Simulation summary

Q: What does HSE06 hybrid DFT give for LaIrO3 (Pnma, no. 62)?
A: The theoretical lowest direct bandgap is 2.30 eV.

Q: What does HSE06 hybrid DFT give for Rb2MgSiS4 (Fddd, no. 70)?
A: The theoretical lowest direct bandgap is 4.07 eV.

Q: What does HSE06 hybrid DFT give for LiCu3TiS4 (P-43m, no. 215)?
A: The theoretical lowest direct bandgap is 3.04 eV.

Task: estimate the HSE06 hybrid DFT result for NaBeN (Cmce, no. 64).
Answer: theoretical lowest direct bandgap 2.46 eV

Task: estimate the r2SCAN+rVV10 result for NaAuSe (Cmme, no. 67) (nonmagnetic calculation).
Answer: theoretical lowest direct bandgap 2.52 eV

Q: What does HSEsol give for MgInAlTe4 (I-4, no. 82)?
A: The theoretical lowest direct bandgap is 1.80 eV and the crystallographic density D_x is 4.89 g/cc.

Q: What does DFT (PBE) give for Tm2BeSiO6 (P2_1/c, no. 14) (remark: 4f levels left out)?
A: The theoretical lowest direct bandgap is 6.15 eV.

Task: estimate the r2SCAN meta-GGA result for KPt2ScO6 (Cmcm).
Answer: theoretical lowest direct bandgap 2.53 eV

Task: estimate the HSE06 hybrid DFT result for LiMoF4 (P2/c, no. 13).
Answer: theoretical lowest direct bandgap 4.33 eV and crystallographic density D_x 4.20 g/cc

Task: estimate the r2SCAN+rVV10 result for Be2MnN2 (I4/mmm, no. 139).
Answer: theoretical lowest direct bandgap 0.29 eV

Q: What does r2SCAN+rVV10 give for KAl(CO3)(OH)2 (Cmcm)?
A: The theoretical lowest direct bandgap is 6.06 eV.

Q: What does r2SCAN meta-GGA give for EuSiF6 (R-3m)?
A: The theoretical lowest direct bandgap is 2.27 eV.

When ZnAl2S4 (Fd-3m) is measured, the density is 3.3 g/cm³ (spinel, experimental density).
Q: What does HSE06 hybrid DFT give for ZnAl2S4 (Fd-3m)?
A: The theoretical lowest direct bandgap is 3.50 eV, the crystallographic density D_x is 3.27 g/cc and the decomposition energy ΔE_d (compound minus competing phases) is -32 meV per atom.

Task: estimate the r2SCANh result for HfAuGa (F-43m).
Answer: theoretical lowest direct bandgap 1.55 eV and crystallographic density D_x 12.31 g/cc

Task: estimate the r2SCANh result for Ag5Cu3S4 (Pmm2, no. 25).
Answer: theoretical lowest direct bandgap 1.11 eV, crystallographic density D_x 6.13 g/cc and decomposition energy ΔE_d (compound minus competing phases) 28 meV per atom

Q: What does r2SCAN meta-GGA give for SrCaY2O5 (Cmcm)?
A: The theoretical lowest direct bandgap is 4.10 eV.